gaseous dmamp, name: 1-dimethylamino-2-methyl-2-propoxyl radical by binary-encounter-Bethe (BEB) theory on G0W0 levels//ωB97X-D3(BJ) (remark: not checked against measurements) → total electron-impact ionization cross section at 70 eV 21.4 Å², total electron-impact ionization cross section at 100 eV 21.0 Å², total electron-impact ionization cross section at 200 eV 16.8 Å², total electron-impact ionization cross section at 500 eV 9.93 Å², total electron-impact ionization cross section at 1000 eV 6.03 Å²
orthorhombic Ni2Si (#62), isolated [100] nanowire with a diameter of 0.64 nm, made, 15-atom Ni10Si5 repeat unit, axial transport at 300 K, atomic-sphere projection by r²SCAN (remark: partly reconstructed from the ideal cut; magnetic here, unlike the bulk, perhaps spuriously; functionals differ widely on its moments) → share of the ballistic conductance (on the undercoordinated atoms) 92.0 %
SiHCl3* → SiCl3* + H* on F-precovered, Si-terminated Mo3Si(110) (14.8 F/nm²), supercell area of 1.35 nm² by harmonic transition-state theory on optB88-vdW//rev-vdW-DF2 (remark: the same calculation in rev-vdW-DF2 missed its lab check on clean surfaces' barriers; the surface itself rearranges; the layer rearranges into a higher form than its reference, and a lower one may exist; the layer rearranges into a lower form than its reference; the layer has a lower arrangement that the search missed; counts from the reactant's rearranged layer; the top may be too high, as its layer is in a higher form than the reactant's; may include a further rebuilding of the surface; the barrier may be too low, as DFT didn't follow the whole path) → log10 of the backward rate constant in s⁻¹ (300 °C, per site at unit coverages) -0.2
a Si vacancy near the interface of SiO2 on the polar faces of 4H-SiC (model 4), 1.3 Å into the 4H-SiC from interface 2, the C face, (000-1), of 4H-SiC against SiO2, at a site bonded to 4 C by HSE (remark: one site in one model; one charge is only metastable; the defect moves or rebonds away from this site; this method missed its lab check) → transition level above valence band of 4H-SiC (-1/-2) 3.51 eV, transition level below conduction band of 4H-SiC (-1/-2) -0.38 eV, transition level above valence band of amorphous SiO2 (-1/-2) 6.01 eV, transition level below conduction band of amorphous SiO2 (-1/-2) 1.47 eV, transition level above valence band of 4H-SiC (-2/-3) 4.25 eV, transition level below conduction band of 4H-SiC (-2/-3) -1.12 eV
amorphous In-Ga oxide (In:Ga = 2:1), Ga atom (bonded to 6 O; 3.42 Å from the defect) at an O vacancy (charge 0; the missing O was bonded to 2 In and 2 Ga; nearest metals Ga at 1.6 Å, Ga at 1.7 Å, In at 2.6 Å, In at 2.8 Å and Ga at 3.4 Å) by r²SCAN (remark: not checked against measurements; a learned potential made the glass; includes a lasting rearrangement of the glass; with the core hole its sign may differ) → initial-state Ga 1s binding-energy shift (relative to its element's mean in the defect-free film) -0.13 eV, initial-state Ga 1s binding-energy shift (relative to the same atom without the defect) 0.17 eV
clean IrO2(110) surface, etch step *Ir + *OH + HBr(g) → *Ir-Br + H2O(g) (HBr turning OH into H2O; once the site has reacted with 1 HBr), 1.20 nm² supercell by rev-vdW-DF2//r²SCAN+rVV10 (remark: not checked against measurements) → reaction energy (from the separated reactants to the separated products) 0.45 eV, reaction energy (from the separated reactants to the separated products, at the best site found) -0.38 eV, reaction energy (from the separated reactants to the adsorbed products, before desorption) -1.78 eV
a-In–Ga–Zn–O with cation ratio In:Ga:Zn = 2:3:1, Zn atom (bonded to 4 O; 3.71 Å from the defect) at an O vacancy (charge +2; the missing O was bonded to 2 Ga and 1 Zn; nearest metals Ga at 1.7 Å, Ga at 2.3 Å, Zn at 2.5 Å, Ga at 3.4 Å and Zn at 3.7 Å) by LAK on r²SCAN geometries (remark: such values missed their lab check; a learned potential made the glass; includes a lasting rearrangement of the glass) → quadrupole coupling C_Q of ⁶⁷Zn 33.6 MHz
bulk solid OsOF5, molecular crystal (Pna21, 4 f.u. per primitive cell) by rev-vdW-DF2 → density 5.055 g/cm³, shortest lattice constant 4.973 Å, middle lattice constant 8.559 Å, longest lattice constant 9.300 Å, lowest optical phonon wavenumber at Γ 27 cm-1
α-cristobalite SiO2(101) with 4.9 single silanols per nm², N atom (in a molecule with no bond to the surface; bonded to 2 H and C; accepting an H bond from O, donating an H bond to O) of intact adsorbed MeNH2, coverage 0.61 per nm² by r²SCAN+rVV10 → shortest bond length N-H 1.01 Å, longest bond length N-H 1.02 Å, bond length N-C 1.47 Å, hydrogen-bond length from H to its acceptor (accepted from O) 1.52 Å, hydrogen-bond length from H to its acceptor (donated to O) 2.24 Å, height above the adsorbate-free surface's top heavy atom 1.4 Å
a-In–Ga–Zn–O with cation ratio In:Ga:Zn = 1:4:1, O atom (bonded to 1 In and 2 Ga; 1.72 Å from the defect) at interstitial H (charge +1; as a hydroxyl; nearest metals Ga at 2.3 Å, Zn at 2.3 Å, Ga at 2.4 Å, Ga at 2.5 Å and In at 2.8 Å) by HSE06 on r²SCAN geometries (remark: such values missed their lab check; a learned potential made the glass) → quadrupole coupling C_Q of ¹⁷O 5.00 MHz
adsorbate-free Al(111), O atom (bonded to N, and to Al of the surface) of intact adsorbed N2O, θ = 0.91 nm⁻² by r²SCAN ΔSCF on r²SCAN+rVV10 geometries (remark: its lab check passed, but had no case like this; at best metastable, as a reacted form is lower) → core-level O 1s binding energy (from the Fermi level, calibrated to one measured line) 531.09 eV
oxidative addition Pt(CH3)2(CO)(g) + H2O(g) → PtH(CH3)2(OH)(CO)(g) by r²SCAN-D4//ωB97X-D3(BJ) (remark: the same calculation in ωB97M-V missed its lab check on activation energies) → activation enthalpy at 298 K (from separated reactants, singlet path) 83.6 kJ/mol
yttrium and molybdenum co-doped Hf0.5Zr0.5O2, antipolar orthorhombic phase (Pbca), at 12.5% and 6.25% of cation sites, respectively, 0 GPa, Hf13Zr13Y4Mo2O64 quasirandom supercell, single configuration by r²SCAN+rVV10 (remark: not checked against measurements) → energy relative to the polar Pca21 phase -4.2 meV per formula unit
As on Si's site near the interface of SiO2 on Si(001) (model 3), 1.6 Å deep in the a-SiO2 layer measured from interface 2, bonded to 4 O by TASK (remark: one site in one model; not converged with the cell's size; the same calculation in HSE06 missed its lab check) → transition level above valence band of Si (+1/0) 0.25 eV
a free-standing (001) film of 2 cation layers cut from tetragonal (P42/nmc) HfO2, indexed on a 3.6 × 3.6 × 5.2 Å cell, with 2 H2O taken up on each face per 25 Å² cell by HSE06 on r²SCAN+rVV10 geometries (remark: not checked against measurements; it may have no barrier to the lower form; only metastable) → energy relative to the bulk monoclinic (P21/c) phase and free H2O at 0 K 268.3 meV per cation
interstitial H near the interfaces of HfO2 over SiO2 on Si(001), 1.3 Å from the second SiO2/HfO2 interface, numbered 3, into amorphous HfO2, charge +1 bonded to 1 O, charge -1 bonded to 2 Hf by TASK (remark: one site in one model; includes a wider rearrangement of the stack; not converged with the cell's size; the same calculation in HSE06 missed its lab check) → transition level above valence band of Si (+1/-1) 0.09 eV
a-InGaZnO4 (low density, 4.75 g/cc), O atom (neighbours Ga at 1.84 Å (which has 4 O), Ga at 1.86 Å (3 O), Zn at 1.91 Å (4 O); 2.99 Å from the defect) at an O vacancy with one H 3.6 Å away (charge 0; as H on metal; the missing O was bonded to 1 In, 2 Ga and 1 Zn; the metals nearest to the vacant site are Ga at 1.8 Å, Zn at 2.7 Å, Ga at 3.0 Å, Ga at 3.4 Å and Ga at 3.7 Å) by HSE06 on r²SCAN geometries (remark: not checked against measurements; a learned potential made the glass; this form is never the stable one in HSE06) → isotropic ¹⁷O hyperfine coupling -94.0 MHz, principal ¹⁷O hyperfine value (smallest in size) -81.0 MHz, principal ¹⁷O hyperfine value (middle in size) -81.0 MHz, principal ¹⁷O hyperfine value (largest in size) -120 MHz
ZrSiO4 (I41/amd), La on Zr's site next to interstitial H, charge 0, atom: O with 1 H at 0.99 Å, 1 Si at 1.70 Å, 1 Zr at 2.37 Å and 1 La at 2.59 Å, 1.0 Å from the defect by r²SCAN → Bader charge of O (ground state) -1.49 e, change in the Bader charge of O (from the perfect crystal) -0.01 e
O-site vacancy in amorphous quaternary In–Ga–Sn–O, In:Ga:Sn = 4:1:1, mean over 3 sampled sites, local environment of O: 2 In + 1 Sn by HSE (remark: a learned potential made the glass; probably too shallow; leaves out levels buried in the valence band; some of its traps are shallow in r2SCAN, and may ionise in a larger cell) → filled Kohn-Sham defect level relative to the conduction band minimum (charge 0) -1.09 eV
amorphous InGaO_x (In/Ga = 1/5), O atom (bonded to 3 Ga; 2.83 Å from the defect) at an O vacancy with one H 2.9 Å away (charge -1; as H on metal; the missing O was bonded to 4 Ga; the metals nearest to the vacant site are Ga at 1.4 Å, Ga at 1.5 Å, Ga at 2.4 Å, Ga at 3.5 Å and Ga at 3.8 Å) by r²SCAN (remark: not checked against measurements; a learned potential made the glass; metals trap two of the electrons, and in HSE06 such forms are almost never as stable as charge +1; without the cell's charged background, about 0.2 eV higher per unit of positive charge; with the core hole its sign may differ) → initial-state O 1s binding-energy shift (relative to its element's mean in the defect-free film) 0.03 eV, initial-state O 1s binding-energy shift (relative to the same atom without the defect) -0.13 eV
cleavage of Si3H8* into SiH3SiHSiH3* and H* on the (100) face of Co/Si-terminated CoSi predosed with 1.3 iPr-amd per square nanometre, 1.56 nm² cell, iPr-amd: N,N'-diisopropylacetamidinate by r²SCAN+rVV10//rev-vdW-DF2 (remark: not checked against measurements; an adsorbate has partly split; an adsorbed state may be short-lived; it may split as it lands; the slab's lower magnetic state isn't used) → reaction energy (each species adsorbed separately) 0.18 eV
amorphous InGaO_x (In/Ga = 1/2), Ga atom (neighbours O at 1.85, 1.86, 1.89 and 1.91 Å; nearest metal Ga at 3.07 Å; 6.69 Å from the defect) at an O vacancy holding one H (charge 0; as H on metal; the missing O was bonded to 1 In and 2 Ga; nearest metals Ga at 1.7 Å, Ga at 1.9 Å, Ga at 3.0 Å, Ga at 3.2 Å and In at 3.3 Å) by HSE06 on r²SCAN geometries (remark: not checked against measurements; a learned potential made the glass; it may ionize in a larger cell; this method's Ga and In couplings were 30 to 70% too small in two measured radicals; the isotropic part lacks core polarization; this form is never the stable one in HSE06) → isotropic ⁶⁹Ga hyperfine coupling 141 MHz, principal ⁶⁹Ga hyperfine value (smallest in size) 137 MHz, principal ⁶⁹Ga hyperfine value (middle in size) 138 MHz, principal ⁶⁹Ga hyperfine value (largest in size) 148 MHz
rutile GeO2 (#136), Ba_Ge center by r²SCAN → unpaired electrons (charge 0) 0.0, unpaired electrons (charge -1) 1, unpaired electrons (charge -2) 0.0, local moment on the Ba atom (charge -1, in its PAW sphere) 0.15 μB
pristine (0001) surface of hexagonal La2O3, ordered monolayer of the phosphonic acid C12H27O3P (R-PO(OH)2 → RPO3H* + H*, R = dodecyl, H* on a surface anion), surface density 4.99 molecules per nm², 2 in each cell by r²SCAN+rVV10 on rev-vdW-DF2 geometries (remark: not checked against measurements; protons moved, so the layer isn't quite the equation's product; includes a rearrangement of the surface) → reaction energy per molecule (from the uncoated surface and the gas, negative if favourable) -3.65 eV
ZnTe (F-43m), P on Zn's site, charge +1, no free-carrier scattering, 1e20 defects/cm³ by HSE06 (partly with r²SCAN force constants) + T-matrix and Boltzmann transport (remark: the same calculation in r2SCAN missed its lab check on dopants that give free carriers; from a small supercell, whose images affect the defect strongly) → mean phonon-defect scattering rate from the mass change alone (0.5 THz) 0.0068 ns⁻¹, mean phonon-defect scattering rate from the mass change alone (1 THz) 0.17 ns⁻¹, mean phonon-defect scattering rate from the mass change alone (1.5 THz) 2.2 ns⁻¹, mean phonon-defect scattering rate from the mass change alone (2 THz) 8.5 ns⁻¹
short-circuited TiN(111)/HfO2(001)/TiN(111) capacitor with a polar Pca2_1 film and Ti-terminated electrodes, 8 cation planes thick, rock-salt TiN strained to fit the film, abrupt single-domain model, polarization counted from cubic fluorite, with 1 O removed for each outermost cation at its top interface, polarized toward the top interface by r²SCAN+rVV10 (remark: not checked against measurements; an energy is sensitive to spin; includes any change in the interface's reconstruction) → energy change from the stoichiometric interface (relative to O2 at 0 K, uncorrected) 5.68 eV per O removed
B4 ZnO, S_O-V_Zn complex, charge 0, Cs symmetry, local vibrational mode: the 3rd highest of 4 found about its light atoms, in a phonon gap by r²SCAN (remark: its lab check passed, but had no case like this) → isotope shift of the harmonic wavenumber (³⁴S in place of ³²S at the defect's S) -3.0 cm-1, isotope shift of the harmonic wavenumber (¹⁸O in place of ¹⁶O at an O 1.75 Å from the defect's S) -10.3 cm-1
pristine GaAs(110), etch step (*As)2(*AsH)GaCl → the surface without it + GaCl(g) (GaCl leaving; once the site has reacted with 1 HCl), cell area 1.35 nm² by r²SCAN+rVV10 → change in the cell's outward dipole (after the step, with any gaseous product gone, from the surface before the step) 0.22 e Å
Pt(111)/wz-Al0.67Sc0.33N(0001)/Pt(111) heterostructure under short-circuit conditions, 8 cation planes thick, ordered alloy with zigzag chains of the rarer cation, fcc Pt strained to fit the film, abrupt single-domain model, polarized from bottom to top, with one N vacancy in the layer of cation plane 5 from the bottom, one per 55 Å², neutral cell by PBEsol with a finer k-mesh on r²SCAN+rVV10 geometries (remark: not checked against measurements) → vacancy formation energy (relative to N2 at 0 K, uncorrected) 3.59 eV
OH adsorbed on hydroxylated α-Al2O3(1-102), with 4.1 terminal OH and 4.1 bridging OH per nm², molecular adsorbate, areal density 0.82 nm⁻² by HSE06-D3//r²SCAN+rVV10 (remark: not checked against measurements; a bond of the surface opens) → adsorption energy (negative if bound) -1.75 eV
cubic diamond (C), N_C-S_C complex, charge +2, spin 1/2, about C3v symmetry, nucleus: C with 4 C at 1.53 to 1.55 Å, 3.17 Å from the atom with the most spin, mean of 6 alike by r²SCAN on HSE06 geometries (remark: in a test radical the isotropic part was over 25% off the all-electron value) → isotropic ¹³C hyperfine coupling a 7.77 MHz, axial ¹³C hyperfine coupling b (A∥ = a + 2b) 0.87 MHz
reaction Ni(acac)2(g) + 6 (CH3)2NNH2(g) → Ni(s) + 3 C2H2(g) + 12 HCN(g) + 4 CO(g) + 22 H2(g), acac: acetylacetonate by rev-vdW-DF2 (remark: this method missed its lab check, putting depositions too far uphill) → electronic reaction energy 31.55 eV, reaction free energy with each gas at 1 bar (200 °C) 2.70 eV, reaction free energy with each gas at 1 bar (300 °C) -2.07 eV, reaction free energy with each gas at 1 bar (400 °C) -6.89 eV